When an O vacancy in amorphous In-Nb oxide (In:Nb = 5:1) (Fermi level at the conduction band minimum, against ½O2) is calculated with r²SCAN (remark: a learned potential made the glass; not checked against measurements; single trapped electrons weren't searched, and may be lower in hybrids; some of its traps are shallow in r2SCAN, and may ionise in a larger cell; at some sites another trap is over 1 eV lower), the standard deviation over sites of the formation energy (charge 0) is 0.59 eV. We ran HSE06 (relaxed in HSE06) on H_i in a-In-Ta-O (In:Ta = 5:1) (Fermi level at the conduction band edge, relative to ½H2) (remark: a learned potential made the glass; not checked against measurements; single trapped electrons weren't searched, and may be lower in hybrids) and found that its standard deviation over sites of the formation energy (charge -1, counting only the hydride at -1) is 0.32 eV.